{"compound": "single Si adatom on bare CoSi2(111), ending in a Si-Co-Si trilayer", "method": "rev-vdW-DF2", "remark": "the same calculation in r2SCAN+rVV10 missed its lab check on barriers", "lowest-barrier direction's hop activation energy [eV]": 0.570}